formula, symmetry, system, theory, density of states within about 0.4 eV of the Fermi energy [states/eV per atom]
LaCoC2, Amm2, "Ru substituting for Co, 1 in 8", HSE06, 0.179